With r2SCAN+D3(BJ)-ATM+SOC, we obtain for Mg4Pd9AuP4 in Cm, no. 8 (close dopant pair) a density of states N(E) averaged over approximately EF ± 0.4 eV of 0.237 states/eV per atom.

With DFT (LDA), we obtain for W-site Mo (10-fold site) in WAl4 in Cm, no. 8 (substitution level 1/6) a density of states N(E) averaged over approximately EF ± 0.4 eV of 0.336 states/eV per atom.

With DFT-PBEsol, we obtain for a neutral Pt vacancy (11-fold site) in Pt4Sn in C2/c, no. 15 (periodic cell with 30 atoms) a density of states N(E) averaged over approximately EF ± 0.4 eV of 0.632 states/eV per atom.

Calculations on Sc2SbSe in Pnma, no. 62 with r2SCAN+rVV10 yield a density of states N(E) averaged over approximately EF ± 0.4 eV of 0.489 states/eV per atom.